At the HSE06 hybrid DFT level, C on O's site next to Mg on Zr's site in monoclinic ZrO2 in P21/c (charge -1, spin 1/2, on the O site with 3 Zr at a mean 2.09 Å, about C1 symmetry, nucleus: Mg with 6 O at 2.03 to 2.43 Å and 1 C at 2.50 Å, part of the defect, 2.5 Å from the atom with the most spin) (remark: this charge is never the stable one; the isotropic part lacks core polarization) shows a smallest-magnitude principal value of the ²⁵Mg hyperfine tensor of 0.36 MHz, a principal value of A(²⁵Mg) with the second-largest magnitude of 0.65 MHz and a largest-magnitude principal value of the ²⁵Mg hyperfine tensor of 0.87 MHz.
According to HSE06 hybrid DFT, a pair made of Mg at a substitutional site and Si at a substitutional site in cubic diamond (carbon) (charge +1, spin 1/2, about Cs symmetry, nucleus: Mg with 9 C at 1.82 to 2.12 Å and 1 Si at 2.23 Å, part of the defect, 1.85 Å from the atom with the most spin) (remark: probably depends on the cell's size; the isotropic part lacks core polarization) has a smallest-magnitude principal value of the ²⁵Mg hyperfine tensor of 3.04 MHz, a principal value of A(²⁵Mg) with the second-largest magnitude of -3.05 MHz and a largest-magnitude principal value of the ²⁵Mg hyperfine tensor of 3.10 MHz.